formula, space group, functional, remark, result
titanite-type CaGe2O5, C2/c, r²SCAN, -, calculated direct gap Eg^dir 3.49 eV
Pd4Mn2NaO12, P2/m, r2SCAN+U, the magnetic order is undecided, net spin moment 0.37 μ_B/atom
CrLiSe2, P6_3mc, r²SCAN, -, calculated band gap 1.08 eV
Ni2Na3SbO6, Fddd, r²SCAN, -, net spin moment 0.00 μ_B/atom
NbRhO4, C2/m, HSE06, -, calculated band gap 2.23 eV
NbRb2OBr5, I4mm, r²SCAN, -, formation energy per atom -1.76 eV per atom
rubidium cadmium bromide, P6_3/mmc, HSE06, -, calculated band gap 4.01 eV
AlTiHf, P6_3/mmc, r²SCAN, -, formation energy per atom -0.34 eV per atom
Al5Fe2Mg, Pnnm, r²SCAN, -, net spin moment 0.37 μ_B/atom
S2O2Cl6, P2/c, r2SCAN+D3, -, net spin moment 0.00 μ_B/atom
Cs3IrO2, P42/mnm, r²SCAN, -, formation energy per atom -1.03 eV per atom
GdMg5Cu2, Immm, r²SCAN, -, V/N 20.8 Å³ per atom
NaLuS2, I41/amd, r²SCAN, -, net spin moment 0.00 μ_B/atom
silicon diarsenide, P-42m, r2SCAN+rVV10, -, net spin moment 0.00 μ_B/atom
Re2LaB2, I4/mmm, r²SCAN, -, formation energy per atom -0.26 eV per atom
Na2KBN2, I4/mmm, r2SCAN+rVV10, -, calculated direct gap Eg^dir 2.84 eV